Simulation summary

[hybrid DFT (HSE06)] Ag2SiS3 (P21/c), +2% biaxial strain in the (001) plane: calculated energy band gap = 2.54 eV
[optB88-vdW] Sb2 Te3 Y2 (R-3m) (remark: doubtful: it includes the strain energy of another functional's geometry): formation energy per atom = -0.27 eV atom⁻¹
[LAK] Ir4 S3 Sb4 Te1 (R3): formation energy per atom = -0.51 eV atom⁻¹
[hybrid DFT (HSE06)] NaSbSeTe (R3m): formation energy per atom = -0.58 eV atom⁻¹
[r2SCAN+D3(BJ)] stibnite Sb2S3 (Pnma), (100) plane strained biaxially by -0.75%: me* = 0.41 mₑ
[rev-vdW-DF2] Bi2 Li2 O2 S1 Se1 (P4mm): lowest optical phonon frequency at Γ (imaginary shown as negative) = 50.47 cm-1
[SevenNet-0 (machine-learned potential)] N1 Zn4 (Pm-3m): bulk elastic modulus = 63 GPa
[DFT (r2SCAN)] La2C2As4ClF (Pm): volume = 25.1 Å³/atom
[HSE06+D3(BJ)] C7H7BrN2O (P-1): calculated min. direct gap = 3.523 eV
[DFT-PBEsol] Cu1 Nb1 Pd6 (Amm2): volume = 14.4 Å³/atom
[PBEsol+DMFT] Cl1 Cu1 La1 Nb2 O7 (P4/mmm): calculated energy band gap = 1.28 eV
[revTPSS] A15 Ti3Ir (Pm-3n): calculated energy band gap = 0.00 eV [experimental value: band gap 0 eV (A15, a metal, no gap)]